vdW-DF-cx gives Pb2MnTe4 (lead manganese telluride) (space group R-3m, #166) a D(E) averaged from about 0.2 eV below to about 0.2 eV above E_F of 0.488 states/eV per atom, a degree of spin polarisation around E_F of 55.50 % and a maximum atom-resolved spin moment of 3.990 μB.

r²SCAN gives PtNi7 (space group P-6m2) (on the lattice of CoNi7) a D(E) averaged from about 0.2 eV below to about 0.2 eV above E_F of 1.476 states/eV per atom, a degree of spin polarisation around E_F of -80.01 %, a maximum atom-resolved spin moment of 0.775 μB and an orbital moment m_orb of the most strongly magnetic element of 0.043 μB.

WC gives intermetallic Mn3CoNi4 (space group P4/mmm, #123) a D(E) averaged from about 0.2 eV below to about 0.2 eV above E_F of 1.270 states/eV per atom, a degree of spin polarisation around E_F of 16.07 % and a maximum atom-resolved spin moment of 1.731 μB.

WC gives ZnLa2C2 (zinc lanthanum carbide) (space group I4/mmm, #139) a D(E) averaged from about 0.2 eV below to about 0.2 eV above E_F of 0.317 states/eV per atom.